formula; system; method; remark; result
substitutional F at the O site in a-InGaZnO with In:Ga:Zn = 2:3:1; site: O, original bond lengths: O–Ga 1.87 and 2.04 Å, O–In 2.26 and 2.41 Å; r²SCAN; "a learned potential made the glass; not checked against measurements; one site in one model; may include the glass's own relaxation; in a larger cell the conduction band may take its electrons"; (+/−) charge transition level below the CBM -1.03 eV
gaseous CClI; name: chloroiodomethylene; r2SCAN-D4//ωB97X-D3(BJ); -; adiabatic IP 8.36 eV